Simulation summary

Boltzmann equation in r2SCAN, with Ge's mass set to 28.1 predicts that antifluorite dicalcium germanide (temperature: 300, mass of: Ge, mass: 28.1) has an orientation-averaged phonon thermal conductivity at 300 K from the Boltzmann transport equation using r²SCAN and a modified mass for one element of 8.50 W/m·K, a lattice thermal conductivity along the most conductive direction at 300 K (BTE, r2SCAN, atomic mass of one element changed) of 8.50 W/m·K, a minimum over directions of the lattice thermal conductivity κ_l at 300 K from r2SCAN Boltzmann transport with mass substitution on one element of 8.50 W/m·K, a lattice thermal conductivity anisotropy κ_max/κ_min at 300 K with one element's mass changed (BTE, r2SCAN) of 1.00, a direction-averaged κ_L at 300 K without isotope scattering (r2SCAN phonon BTE, modified atomic mass for one element) of 8.70 W/m·K and an average frequency-normalised phonon broadening at 300 K from Boltzmann transport in r2SCAN with a modified mass for one element of 2.2 %.
Boltzmann equation in r2SCAN, with Ag's mass set to 197 gives 3R-AgScO2 (temperature: 300, grain: 20, mass of: Ag, mass: 197.0) an orientation-averaged phonon thermal conductivity at 300 K from the Boltzmann transport equation using r²SCAN and a modified mass for one element of 23.14 W/m·K, a lattice thermal conductivity along the most conductive direction at 300 K (BTE, r2SCAN, atomic mass of one element changed) of 25.69 W/m·K, a minimum over directions of the lattice thermal conductivity κ_l at 300 K from r2SCAN Boltzmann transport with mass substitution on one element of 21.86 W/m·K, a lattice thermal conductivity anisotropy κ_max/κ_min at 300 K with one element's mass changed (BTE, r2SCAN) of 1.18, a direction-averaged κ_L at 300 K without isotope scattering (r2SCAN phonon BTE, modified atomic mass for one element) of 23.33 W/m·K and an average frequency-normalised phonon broadening at 300 K from Boltzmann transport in r2SCAN with a modified mass for one element of 3.6 %.
Boltzmann equation in r2SCAN, with Y's mass set to 162.5 gives DyYO2Te (P21/c) (temperature: 300, mass of: Y, mass: 162.5) an orientation-averaged phonon thermal conductivity at 300 K from the Boltzmann transport equation using r²SCAN and a modified mass for one element of 5.21 W/m·K, a lattice thermal conductivity along the most conductive direction at 300 K (BTE, r2SCAN, atomic mass of one element changed) of 7.52 W/m·K, a minimum over directions of the lattice thermal conductivity κ_l at 300 K from r2SCAN Boltzmann transport with mass substitution on one element of 1.72 W/m·K, a lattice thermal conductivity anisotropy κ_max/κ_min at 300 K with one element's mass changed (BTE, r2SCAN) of 4.36, a direction-averaged κ_L at 300 K without isotope scattering (r2SCAN phonon BTE, modified atomic mass for one element) of 5.26 W/m·K and an average frequency-normalised phonon broadening at 300 K from Boltzmann transport in r2SCAN with a modified mass for one element of 1.4 %.
Boltzmann equation in r2SCAN, with O's mass set to 48 predicts that spinel zinc rhodium oxide (temperature: 300, mass of: O, mass: 48.0) has an orientation-averaged phonon thermal conductivity at 300 K from the Boltzmann transport equation using r²SCAN and a modified mass for one element of 30.40 W/m·K, a lattice thermal conductivity along the most conductive direction at 300 K (BTE, r2SCAN, atomic mass of one element changed) of 30.40 W/m·K, a minimum over directions of the lattice thermal conductivity κ_l at 300 K from r2SCAN Boltzmann transport with mass substitution on one element of 30.40 W/m·K, a lattice thermal conductivity anisotropy κ_max/κ_min at 300 K with one element's mass changed (BTE, r2SCAN) of 1.00, a direction-averaged κ_L at 300 K without isotope scattering (r2SCAN phonon BTE, modified atomic mass for one element) of 30.70 W/m·K and an average frequency-normalised phonon broadening at 300 K from Boltzmann transport in r2SCAN with a modified mass for one element of 0.6 %.